Calculated properties

BaMn(AsO4)2 in C2/m
functional: DFT-HSE06
calculated least direct gap: 3.61 eV

CuSe3O9 in Cc
functional: r²SCAN+U
calculated least direct gap: 2.38 eV

CsTl(SO4)2 in P-3
functional: DFT-r2SCAN
calculated least direct gap: 3.25 eV
calculated band gap with spin-orbit coupling: 3.16 eV

YCrSe3 in Pnma
functional: DFT-HSE06
calculated least direct gap: 0.72 eV

Ca6Si6O17(OH)2 xonotlite in P-1
functional: DFT-r2SCAN
calculated least direct gap: 5.12 eV

Rb2BeGeBr6 in R3
functional: DFT-HSE06
calculated least direct gap: 3.94 eV
calculated band gap with spin-orbit coupling: 3.69 eV

C14H9F5N2O2 in P21
functional: DFT-HSE06
calculated least direct gap: 4.87 eV
calculated band gap with spin-orbit coupling: 4.87 eV

LiSrVF6 in P312
functional: r²SCAN+U
calculated least direct gap: 1.89 eV

C20H18Br4Cl2I2N2O2 in P-1
functional: DFT-HSE06
calculated least direct gap: 1.73 eV
calculated band gap with spin-orbit coupling: 1.48 eV
calculated least direct gap with spin-orbit coupling: 1.50 eV

Ra2HfSnO6 in Fm-3m
functional: DFT-r2SCAN
calculated least direct gap: 4.39 eV
calculated band gap with spin-orbit coupling: 4.39 eV

Sr2AgBi in Fm-3m
functional: DFT-HSE06
calculated least direct gap: 0.06 eV
calculated band gap with spin-orbit coupling: 0.00 eV

Fr3As2Br9 in P-3m1
functional: r²SCAN+rVV10
calculated least direct gap: 2.15 eV
calculated band gap with spin-orbit coupling: 2.11 eV
calculated least direct gap with spin-orbit coupling: 2.11 eV

MoO2F2 in Pmc21
functional: DFT-HSE06
calculated least direct gap: 4.70 eV
calculated band gap with spin-orbit coupling: 3.99 eV

BiRuS in P21/c
functional: DFT-HSE06
calculated least direct gap: 1.04 eV
calculated band gap with spin-orbit coupling: 0.84 eV
calculated least direct gap with spin-orbit coupling: 0.84 eV

Ba2MnSnTe5 in Cmc21
functional: DFT-HSE06
calculated least direct gap: 0.38 eV

YCu3O2(SeO3)2Cl in Pmmn
functional: DFT-HSE06
calculated least direct gap: 3.52 eV